Computed values

crystal	system	method	remark	Maxwell-averaged electron ionisation rate coefficient ⟨σv⟩ at Te = 2 eV [m³/s]	Maxwell-averaged electron ionisation rate coefficient ⟨σv⟩ at Te = 3 eV [m³/s]	Maxwell-averaged electron ionisation rate coefficient ⟨σv⟩ at Te = 5 eV [m³/s]	Maxwell-averaged electron ionisation rate coefficient ⟨σv⟩ at Te = 10 eV [m³/s]
gaseous Fe(O2CH)	name: (formato)iron	binary-encounter-Bethe (BEB) theory on Hartree-Fock orbitals with an ωB97M-V threshold	not checked against measurements; Hartree-Fock's electronic state may differ from DFT's; a ground state's spin is unsure	4.9e-16	2.5e-15	1.2e-14	5.2e-14
gaseous W(CO)(N2)	name: carbonyl(dinitrogen)tungsten	binary-encounter-Bethe (BEB) theory on Hartree-Fock orbitals with an ωB97M-V threshold	not checked against measurements; Hartree-Fock's electronic state may differ from DFT's; a ground state's spin is unsure	1e-15	5.1e-15	2.3e-14	9.2e-14
gaseous AsH2(SH)	name: (sulfanyl)arsine	binary-encounter-Bethe (BEB) theory on Hartree-Fock orbitals with an ωB97M-V threshold	not checked against measurements	4.3e-16	3.1e-15	1.7e-14	7.7e-14
gaseous ZnCl(Me-amd)	name: chloro(N,N'-dimethylacetamidinato)zinc	binary-encounter-Bethe (BEB) theory on Hartree-Fock orbitals with an ωB97M-V threshold	not checked against measurements	5.5e-16	3.9e-15	2.4e-14	1.3e-13